Computed values

* Ag1 Al2 Au1 Cu2 Mn2 (space group P-4m2, no. 115): AM05 (remark: doubtful: it includes the strain energy of another functional's geometry) energy relative to the composition-weighted average of MnAuCuAl and MnAgCuAl in their F-43m forms 1.619 meV atom⁻¹